Computed values

Li-Ta co-doped wurtzite AlN with 4.17% Li and 4.17% Ta on the cation sites, cell and ions relaxed to zero stress, single Al44Li2Ta2N48 SQS cell; DFT (PBEsol) (remark: not checked against measurements); unit-cell parameter a 3.138 angstrom; lattice parameter c 4.982 angstrom
polar orthorhombic (Pca21) ZrO2 with Sc on 3.12% of the cation sites and Ta on 3.12% of the cation sites, cell and ions relaxed to zero stress, single Zr30ScTaO64 SQS cell; DFT (r2SCAN) (remark: not checked against measurements); unit-cell parameter a 5.280 angstrom; unit-cell edge b 5.064 angstrom; lattice parameter c 5.091 angstrom
TiN (titanium nitride) [#225]; DFT (r2SCAN); a-axis lattice constant 4.231 angstrom; vs measured: a = 4.235 Å (NaCl type)
Ruddlesden-Popper Sr3Ti2O7 with 1 Hf for Ti in 2 formula units, stress-free, space group C2, the ideal Ruddlesden-Popper cell's axes a ≤ b; r2SCAN+rVV10 (remark: not checked against measurements); cell parameter a 3.924 angstrom; cell parameter along the b axis 3.924 angstrom; c 20.587 angstrom; formula unit volume V_fu 158.50 Å3; ⟨B–X–B⟩ angle (B = octahedral cation, X = bridging anion) 172.0 °
perovskite polymorph of SrCeO3, Pnma, cell relaxed at zero pressure, pseudocubic frame with a ≤ b ≤ c; DFT (PBEsol); cell parameter a 4.273 angstrom; cell parameter along the b axis 4.280 angstrom; c 4.280 angstrom; formula unit volume V_fu 78.26 Å3
HfO2 (Pca2₁) doped with Ce at 12.5% of the cation sublattice, (111) thin film under +2% biaxial strain, one quasirandom Hf28Ce4O64 supercell; DFT-LDA (remark: not checked against measurements); unit-cell parameter a 5.259 angstrom; unit-cell edge b 5.077 angstrom; lattice parameter c 5.095 angstrom
h-BN-like AlN with 25% Cr substitution on the cation sublattice, layers constrained to be planar, cell and ions relaxed to zero stress, single Al36Cr12N48 SQS cell; DFT (r2SCAN) (remark: not checked against measurements; an electronic state is unsure); unit-cell parameter a 3.344 angstrom; lattice parameter c 4.126 angstrom
anatase TiO2 co-doped with 1 Ca substituting for Ti and 2 interstitial H per 16 formula units, most stable configuration found, fully relaxed cell, C2 symmetry, ideal anatase axes with a ≤ b; r2SCAN+rVV10 (remark: not checked against measurements); cell parameter a 3.790 angstrom; cell parameter along the b axis 3.790 angstrom; c 9.780 angstrom; formula unit volume V_fu 35.12 Å3; maximum deviation of the cell angles from 90° 0.3 °